DFT results

compound & space group & case & method & calculated direct band gap [eV] \\
\hline
MgCd4S3Te2 & I-4m2 & (100) surface, 4.3 Å film & HSE & 2.398 \\